Task: estimate the DFT-LDA result for $\mathrm{Cr_{i}}^{0}$ in Cr$_2$Ta$_2$C$_3$ [P$\bar{1}$, #2] (35-atom simulation cell).
Answer: electronic density of states near the Fermi level (within about 0.4 eV) 0.532 states/eV per atom

Q: What does r2SCAN meta-GGA give for YbVO4 [I41/amd] (remark: doubtful: the run may have ended in a false, metastable or unconverged electronic or spin state)?
A: The electronic density of states near the Fermi level (within about 0.4 eV) is 0.490 states/eV per atom and the spin polarisation in the vicinity of the Fermi level is -99.24 %.

Q: What does DFT (PBEsol) give for $\mathrm{B_{i}}^{0}$ in Hf$_5$Sn$_3$ [P6$_3$/mcm, #193] (32-atom simulation cell)?
A: The electronic density of states near the Fermi level (within about 0.4 eV) is 0.568 states/eV per atom.

Q: What does r2SCAN meta-GGA give for Co3CuAl4 [P2/m]?
A: The electronic density of states near the Fermi level (within about 0.4 eV) is 0.472 states/eV per atom.

Q: What does DFT (PBEsol) give for $\mathrm{Ge_{Pb}}$ (14-fold site) in Li$_8$Pb$_3$ [C2/m, #12] (1 out of 9)?
A: The electronic density of states near the Fermi level (within about 0.4 eV) is 0.231 states/eV per atom.

Task: estimate the r2SCAN meta-GGA result for $\mathrm{C_{F}}$ (2-fold site) in CaAg$_5$F$_8$ [I$\bar{4}$, #82] (1 out of 16).
Answer: electronic density of states near the Fermi level (within about 0.4 eV) 0.258 states/eV per atom

Q: What does HSE06 hybrid DFT give for Lu2Cu2O5 [C2/m]?
A: The electronic density of states near the Fermi level (within about 0.4 eV) is 0.174 states/eV per atom.

Task: estimate the HSE06 hybrid DFT result for $\mathrm{V_{Hf}}^{0}$ in HfOsAs [P31m, #157] (27-atom simulation cell).
Answer: electronic density of states near the Fermi level (within about 0.4 eV) 0.259 states/eV per atom

Task: estimate the rVV10 result for I substituting for Te (site 2 of 3) in 1T'-TaTe2 [C2/m] (1 in 18) (remark: doubtful: the cells may differ in a second way, such as a distortion that only some of them made, so their differences needn't come from the stated change).
Answer: electronic density of states near the Fermi level (within about 0.4 eV) 0.413 states/eV per atom

Q: What does SOGGA give for Zr substituting for La (9-fold site) in La4NiGa3 [Pmm2] (1 in 16)?
A: The electronic density of states near the Fermi level (within about 0.4 eV) is 1.014 states/eV per atom.

Task: estimate the HSE06 hybrid DFT result for $\mathrm{Hf_{Zr}}$ in MgZr$_2$ [C2/m, #12] (1 out of 24).
Answer: electronic density of states near the Fermi level (within about 0.4 eV) 0.479 states/eV per atom

Task: estimate the rMS-RPBEl result for $\mathrm{V_{Ni}}^{0}$ in MgYNiCu [F$\bar{4}$3m, #216] (32-atom simulation cell).
Answer: electronic density of states near the Fermi level (within about 0.4 eV) 0.657 states/eV per atom

Task: estimate the HSE06 hybrid DFT result for a neutral Co-on-Al antisite (next to 6 Al, 4 Cu and 1 Rh) in RhCoCu2Al6 [P3m1] (30-atom cell) (remark: doubtful: the cells may be in different spin or electronic states, so their differences needn't come from the stated change).
Answer: electronic density of states near the Fermi level (within about 0.4 eV) 0.262 states/eV per atom

Q: What does DFT (PBEsol) give for $\mathrm{B_{N}}$ (next to 4 Ti and 2 Zr) in HfZr$_2$Ti$_3$N$_6$ [P2/m, #10] (1 out of 12)?
A: The electronic density of states near the Fermi level (within about 0.4 eV) is 0.384 states/eV per atom.

Task: estimate the r2SCAN meta-GGA result for $\mathrm{V_{C}}^{0}$ (next to 3 Mo and 1 Si) in MoSiC$_2$ [R3m, #160] (32-atom simulation cell).
Answer: electronic density of states near the Fermi level (within about 0.4 eV) 0.379 states/eV per atom

Task: estimate the mBEEF result for MnGaAl [P4$_2$/mmc, #131].
Answer: electronic density of states near the Fermi level (within about 0.4 eV) 0.455 states/eV per atom, spin polarisation in the vicinity of the Fermi level -19.79 % and highest spin moment of any atom 2.355 μ_B

Q: What does SG4 give for $\mathrm{Sb_{Nb}}$ (site 2 of 2) in Nb$_3$SnS$_6$ [P6$_3$22, #182] (1 out of 12)?
A: The electronic density of states near the Fermi level (within about 0.4 eV) is 0.328 states/eV per atom.

Task: estimate the DFT-LDA result for $\mathrm{Cl_{S}}$ (next to 3 Ti) in TiMoS$_2$Se$_2$ [P3m1, #156] (1 out of 8).
Answer: electronic density of states near the Fermi level (within about 0.4 eV) 0.336 states/eV per atom

Q: What does r2SCAN meta-GGA give for Zr2CrZn [P4/mmm]?
A: The electronic density of states near the Fermi level (within about 0.4 eV) is 1.089 states/eV per atom.

Task: estimate the DFT-LDA result for Ni$_6$Ga$_2$N [Fm$\bar{3}$m, #225].
Answer: electronic density of states near the Fermi level (within about 0.4 eV) 0.648 states/eV per atom

Task: estimate the BEEF-vdW result for $\mathrm{V_{Sr}}^{0}$ in Sr$_2$Zn$_7$In [P$\bar{4}$m2, #115] (30-atom simulation cell).
Answer: electronic density of states near the Fermi level (within about 0.4 eV) 0.490 states/eV per atom

Task: estimate the HSE06 hybrid DFT result for $\mathrm{Hf_{Ta}}$ in Ta$_2$NbIn$_2$Se$_6$ [C2, #5] (1 out of 6).
Answer: electronic density of states near the Fermi level (within about 0.4 eV) 0.238 states/eV per atom

Q: What does HSE06 hybrid DFT give for Ni substituting for Nb (7-fold site) in Nb5Te4 [I4/m] (1 in 15)?
A: The electronic density of states near the Fermi level (within about 0.4 eV) is 0.381 states/eV per atom.

Q: What does OFR2 give for a neutral As-on-Rh antisite (12-fold site) in SrRh6SiAs3 [P-6m2] (33-atom cell)?
A: The electronic density of states near the Fermi level (within about 0.4 eV) is 0.465 states/eV per atom.